Computed values

LDA run on SnGeO4 in P2_1/c, #14 finished: computed Eg^dir = 0.760 eV